compound & symmetry & case & method & remark & result \\
\hline
zinc blende Al0.83Sc0.17N doped with 8.33% Lu on the cation sites & - & cell and ions relaxed to zero stress, single Al36Sc8Lu4N48 SQS cell & r²SCAN+rVV10 & not checked against measurements & energy relative to the wurtzite phase 91.4 meV per formula unit \\
cubic Rh & Fm-3m & stretched along [111] with all other stress components relaxed to a constant 2 GPa hydrostatic tension, stress and strain in excess of their hydrostatic values & DFT-r2SCAN & run without spin, though a magnetic state lies lower at the highest stress & frequency of the softest non-translational phonon mode in a small supercell under 5% tensile strain (negative values denote imaginary modes) 2.69 THz; frequency of the softest non-translational phonon mode in a small supercell under 7.5% tensile strain (negative values denote imaginary modes) 1.46 THz \\
single Li atom on defective monolayer h-BN (free-standing, single N vacancy) & - & as adsorbed, incident from above & r²SCAN+rVV10 & this method missed its lab check & z coordinate relative to the sheet's mid-plane 1.77 angstrom \\
rock-salt MgO & - & defect pair of a H interstitial defect and a substitutional F impurity at the O site, minimum-energy configuration at every charge state & DD-r²SCAN & not checked against measurements & minimum principal component of the elastic dipole tensor for q = 0 (positive = expansive) 8.6 eV; P2 (q = 0), elastic dipole tensor eigenvalue with P1 ≤ P2 ≤ P3 (positive for expansion) 8.6 eV; largest principal value of the elastic dipole tensor in charge state 0 (positive for lattice expansion) 19.4 eV \\
HfCl4 on amorphous SiO2 with 4.1 Si-CH3 groups/nm² & - & coverage 0.69 per nm², reacted: split into HfCl3 (on O) and Cl (on Si), 1 Hf-Cl bond opened & r²SCAN+rVV10 & not checked against measurements; one small patch, and a learned potential made the glass; other products may be lower & reactive adsorption energy from the gas (negative if exothermic) -1.33 eV \\
hydrogenated amorphous silicon carbonitride (a-SiCN:H, 39 at.% H, Si36N22C28H54 cell) & - & reaction Si-CH3 + H2S → Si-SH + CH4 of one molecule with one Si-CH3 bond, final state, single site selected for low ETS, initially d(Si–C) = 1.87 Å, attacked Si bonded to 1 N + 3 C, leaving C to 3 H + 1 Si at θ = 111°, 111°, 112° from this bond & r²SCAN+rVV10 & the glass is a bond-switching model & QTAIM charge of the attacked Si center 2.83 e; partial charge (Bader) on the molecule's S -0.67 e \\
clean amorphous Al2O3 & - & MoCl5 adsorbed on a full inhibitor layer of (dimethylamino)trimethylsilane (bound by SiMe3(NMe2) → SiC4H12N* + CH3*; 0.9 per nm²), in-plane cell area 1.11 nm², pressure of the gas 10 Pa & transition-state theory on HSE06-D3(BJ)//r²SCAN+rVV10 & not checked against measurements; one patch of a glass that a learned potential made; with estimated vibrations & log10 of the equilibrium fractional coverage of the molecular (non-dissociated) precursor state at 400 °C, ignoring its reactions -2.6 \\
clean C54-TiSi2(001) surface & - & reaction BuPO3H2 → C4H10O3P* + H* (by C-H scission; BuPO3H2 = butylphosphonic acid), in-plane cell area 1.57 nm², pressure of the gas 10 Pa & transition-state theory on r²SCAN+rVV10 & this method missed its lab check on sticking probabilities; assumes that the H is carried off; other bonds change too; the slab has a lower form; with estimated vibrations & log10(r_net / s⁻¹) per site at 150 °C, competing reactions neglected -0.3; log10(r_net / s⁻¹) per site at 250 °C, competing reactions neglected 2.4; log10(r_net / s⁻¹) per site at 350 °C, competing reactions neglected 3.9; log10(r_net / s⁻¹) per site at 450 °C, competing reactions neglected 4.2 \\
c-Ge (Fd-3m) at a substitutional N doping level of 8.1×10²⁰ cm⁻³ (atomic fraction 1.85%) & - & periodically repeated neutral dopants, lattice constants fixed at the undoped r2SCAN values, no SOC, L-point conduction band edge & LAK on r²SCAN geometries & not checked against measurements & dopant-induced VB edge shift (host-core reference) -0.062 eV; spectral weight PKm(k) of the valence band edge state 93 %; proportion of the VBM wavefunction residing on N 1.6 % \\
clean Mo(110) & - & reaction MoO2(acac)2 → C10H13MoO6* + H* (by C-H scission; MoO2(acac)2 = bis(acetylacetonato)dioxomolybdenum) at a full inhibitor layer of (dimethylamino)trimethylsilane (bound by SiMe3(NMe2) → SiC5H14N* + ½ H2; 2.0 per nm²), less one molecule per cell,, surface cell area 1.54 nm² & r²SCAN+rVV10 & - & reacting C-H distance at the transition state 1.47 angstrom; reacting H-Mo distance at the transition state 1.81 angstrom; reacting C-Mo distance at the transition state 2.35 angstrom \\
B2 LuRh & - & r2SCAN-optimized geometry & r²SCAN + SOC + Boltzmann transport with a constant mean free path & the same calculation in r2SCAN missed its lab check; the mean Hall coefficient's sign depends on the scattering that is assumed & 295 K ordinary Hall coeff. (low field, − for electrons, + for holes) 0.332 ×10⁻¹⁰ m³/C \\
P substituting for Ni at the coincidence interface of NiAl(110) with Ta-terminated WC-type TaN(0001) & - & substituting for Ni 1.1 Å from the interface plane, one solute atom per 1.51 nm², matched at 13:20 surface cells, rotated by 16.1°, TaN strained by 1.5% and -0.6% & DFT-r2SCAN & not checked against measurements; an idealized interface, with no sites tried inside the TaN & solute binding energy relative to a substitutional site in bulk NiAl, negative if bound -1.57 eV \\
tetragonal (P42/nmc) phase of Hf0.5Zr0.5O2 doped with Mg on 3.12% of cation sites, with 1.56% of the O sites vacant for charge compensation & - & epitaxial constraint: polar phase (001), biaxial strain -3%, orientation of lowest energy for this phase, 1 SQS, Zr16Hf15MgO63 & DFT-r2SCAN & not checked against measurements & pseudocubic short-axis length 4.898 angstrom; pseudocubic lattice parameter bpc, with apc ≤ bpc ≤ cpc 5.100 angstrom; longest cell edge in the pseudocubic setting 5.244 angstrom \\
reaction NbI5(g) + Si2Cl6(g) + 11/2 H2(g) → NbSi2(s) + 6 HCl(g) + 5 HI(g) & - & - & RPBE//rev-vdW-DF2 & this method missed its lab check, putting depositions too far uphill & ΔE_elec of reaction 5.48 eV; thermodynamic driving force as ΔG of reaction at 200 °C, each gas at 1 bar 2.78 eV; thermodynamic driving force as ΔG of reaction at 300 °C, each gas at 1 bar 2.25 eV; thermodynamic driving force as ΔG of reaction at 400 °C, each gas at 1 bar 1.74 eV \\
Zn on Ga's site in free-standing monolayer GaSe & - & - & DFT-HSE06 & a lower bound, as the guest's own compounds aren't counted; not checked against measurements & formation energy E_f of the neutral defect in the Ga-rich limit, relative to hcp Zn 0.96 eV; formation energy E_f of the neutral defect in the Se-rich limit, relative to hcp Zn -0.46 eV \\
CO adsorbed on a β-Si3N4(0001) surface terminated with 6.0 OH nm⁻² and 6.0 NH nm⁻² & - & adsorbed as the whole molecule, 0.67 per square nanometre & r²SCAN+rVV10 & the surface is metastable, as it has a lower form & shortest non-bonded adsorbate C to surface H distance 2.59 angstrom; maximum adsorption-induced C–O bond length change -0.002 angstrom \\
reaction W(NO)(g) + e⁻ → W⁺(g) + NO⁻(g) + e⁻ & - & - & ωB97M-V//ωB97X-D3(BJ) & not checked against measurements; unsure, as CCSD(T) disagrees; a ground state's spin is unsure; spin-contaminated & thermodynamic threshold (T = 0 K) 10.14 eV \\
gaseous cyclo[C(CH2CH3)CH2CH2CHCHCH] & - & 10 Pa in 100 Pa N2 & unimolecular rate theory on ωB97M-V//PBE0-D3(BJ) & this method missed its lab check on main-group rates; faster routes may be missing & common logarithm of the upper bound to the total one-step unimolecular thermal decomposition rate in s⁻¹ at 100 °C -21.5; common logarithm of the upper bound to the total one-step unimolecular thermal decomposition rate in s⁻¹ at 200 °C -13.0; common logarithm of the upper bound to the total one-step unimolecular thermal decomposition rate in s⁻¹ at 300 °C -7.4; common logarithm of the upper bound to the total one-step unimolecular thermal decomposition rate in s⁻¹ at 400 °C -3.4; temperature for an upper-limit total one-step unimolecular decomposition rate of 0.01 s⁻¹ 445 °C \\
strained SiO2 etching by HF2⁻(aq) (ring cluster SiF2O(SiH2O)2, Si-O bond broken at SiF2-O) & - & 1 M etchant plus 3 more explicit water molecules, associative channel, second alternative to the lowest channel identified & r²SCAN-D4/SMD//B3LYP-D4 & this method missed its lab check & ΔG‡ at 25 °C (maximum rise in G from the reactants or any prior minimum) 16.9 kJ/mol \\
O substitutional at the Te site of freestanding single-layer 2H-MoTe2 & - & - & DFT-HSE06 & a lower bound, as the guest's own compounds aren't counted; not checked against measurements & formation energy of the neutral defect under Mo-rich conditions, with μ_O referenced to O2 gas -1.90 eV; formation energy of the neutral defect under Te-rich conditions, with μ_O referenced to O2 gas -1.40 eV \\
Cl-passivated Si(001)-(2×1) with rebonded SB step edges & - & reaction SiH3(g) + Cl* → SiH3Cl(g) (abstraction by a radical) at a surface Si atom that is rebonded to a step, 4.73 nm² supercell & transition-state theory on RPBE//r²SCAN+rVV10 & r2SCAN+rVV10 missed its lab check on barriers; a barrierless path may exist & log10 of the number of barrier crossings per second per free site from the gas at 1 Torr, 800 °C 2.2; log10 of the number of barrier crossings per second per free site from the gas at 1 Torr, 1000 °C 2.3 \\
Si in place of one Rh atom 3.3 Å below the Si-terminated MnP-type RhSi(011) surface & - & unit cell with b < a < c & RPBE on rescaled rev-vdW-DF2 geometries & the same calculation in rev-vdW-DF2 missed its lab check on pure metals; a whole plane shifted sideways, so it may depend on the slab's size & Si-for-Rh substitution energy vs. solid silicon and rhodium 2.39 eV \\
an isolated pair of neutral P and S atoms & - & lowest electronic state found, classical scattering by the repulsive part of the potential, by centre-of-mass energy & scalar-relativistic Hartree-Fock & not checked against measurements & diffusion cross-section Q⁽¹⁾ at E = 100 eV 3.18 Å²; diffusion cross-section Q⁽¹⁾ at E = 300 eV 1.70 Å²; diffusion cross-section Q⁽¹⁾ at E = 1000 eV 0.753 Å²; diffusion cross-section Q⁽¹⁾ at E = 3000 eV 0.313 Å² \\
a-InGaZnO (In:Ga:Zn = 10:1:1) & - & In atom (neighbours O at 2.15, 2.17, 2.18, 2.18, 2.22 and 2.22 Å; nearest metal In at 3.14 Å; 2.91 Å from the defect) at interstitial H (charge +1; as a hydroxyl; nearest metals In at 2.5 Å, In at 2.6 Å, In at 2.8 Å, In at 2.9 Å and In at 2.9 Å) & HSE06 ΔSCF on r²SCAN geometries & not checked against measurements; a learned potential made the glass; the structure isn't a minimum in HSE06; includes a lasting rearrangement of the glass; without the cell's charged background, about 0.2 eV higher per unit of positive charge & EB(In 3d) − ⟨EB(In 3d, defect-free film)⟩ -0.31 eV \\
SbH2 + SH dissociation channel of the isolated SbH2(SH) molecule & - & - & PBE0-D3(BJ)//ωB97X-D3(BJ) & not checked against measurements & energy required to break the bond at T = 0 K 2.52 eV \\
an N dangling bond (backed by three Ga) near the interface of Al2O3 on GaN(0001) & - & 1.0 Å into the GaN from interface 2, the N face, (000-1), of GaN against Al2O3, total charge 0, reaction: N• + H2 → N-H + H & r²SCAN+rVV10 + transition-state theory with a kT/h prefactor & one path at one site in one model; not checked against measurements & log10 of the ZPE-corrected reverse rate constant in s⁻¹ at 125 °C 6.7; log10 of the ZPE-corrected reverse rate constant in s⁻¹ at 400 °C 9.5 \\
amorphous indium zinc oxide (1:1 In:Zn) with one O replaced by F & - & local environment of the original O: three Zn–O bonds (1.93, 1.95, 2.18 Å), one In–O bond (2.05 Å) & HSE06 (relaxed in HSE06) & a learned potential made the glass; not checked against measurements; one site in one model & ΔE_rxn of O vacancy filling (½F2 reference, charge 0 → +1, EF = EC, negative when favored) -4.09 eV; ΔE_rxn of O vacancy filling (½F2 reference, charge +2 → +1, EF = EC, negative when favored) -3.74 eV \\
a-InGaZnO4 (cooling rate 3 K/ps) & - & O atom (neighbours Zn at 1.98 Å (which has 4 O), In at 2.08 Å (5 O), In at 2.13 Å (5 O), In at 2.54 Å (4 O); 3.09 Å from the defect) at an O vacancy (charge 0; the missing O was bonded to 3 In; nearest metals In at 1.9 Å, In at 2.0 Å, In at 2.1 Å, Zn at 2.9 Å and Ga at 3.4 Å) & DFT-r2SCAN & not checked against measurements; a learned potential made the glass; with the core hole its sign may differ & initial-state O 1s core-level binding energy shift relative to the O average in the defect-free film 0.10 eV; O 1s binding energy shift in the initial-state approximation, relative to the same atom without the defect -0.45 eV \\
aqueous cleavage of the Si-O bond of Si(OH)-O at a corner of the prism Si6O9, on the edge between its two triangles, whose other corners bear H (a cluster model of SiO2) by H3PO4 & - & 3 additional explicit water molecules, 1 M etchant, associative pathway, not the lowest path found & ωB97M-V/C-PCM//B3LYP-D4 & this method missed its lab check & ΔG‡ at 25 °C (maximum rise in G from the reactants or any prior minimum) 95.9 kJ/mol \\
two-atom system of uncharged Al and Ar in free space & - & pair energy minus the sum of the isolated-atom energies, lowest state found & scalar-relativistic MP2 & not checked against measurements & E_int at R = 0.125 Å 11709.7 eV; E_int at R = 0.15 Å 8560.4 eV; E_int at R = 0.2 Å 4957.5 eV; E_int at R = 0.25 Å 3116.7 eV; E_int at R = 0.35 Å 1520.3 eV; E_int at R = 0.4 Å 1134.5 eV \\
cubic NiAl & Pm-3m & brittle cleavage parallel to the (100) crystallographic plane, fracture surfaces ending in Ni and Al layers respectively, originally 1.43 Å apart & DFT-r2SCAN & r2SCAN probably overstates the clean faces' magnetism & energy per unit area to pull the two half-crystals rigidly apart by 0.15 Å 0.107 J/m^2; energy per unit area to pull the two half-crystals rigidly apart by 0.3 Å 0.381 J/m^2; energy per unit area to pull the two half-crystals rigidly apart by 0.45 Å 0.752 J/m^2; energy per unit area to pull the two half-crystals rigidly apart by 0.6 Å 1.196 J/m^2; energy per unit area to pull the two half-crystals rigidly apart by 0.75 Å 1.638 J/m^2; energy per unit area to pull the two half-crystals rigidly apart by 0.8 Å 1.783 J/m^2 \\
a-InGaZnO (In:Ga:Zn = 4:2:3) & - & O atom (bonded to 3 In and 1 Zn; 3.23 Å from the defect) at interstitial H (charge -1; as H on metal; nearest metals In at 1.8 Å, Zn at 1.8 Å, Ga at 2.8 Å, In at 2.9 Å and Zn at 3.0 Å) & DFT-r2SCAN & not checked against measurements; a learned potential made the glass; usually not the lowest form at this charge; without the cell's charged background, about 0.2 eV higher per unit of positive charge; with the core hole its sign may differ & initial-state O 1s core-level binding energy shift relative to the O average in the defect-free film 0.28 eV; O 1s binding energy shift in the initial-state approximation, relative to the same atom without the defect -0.10 eV \\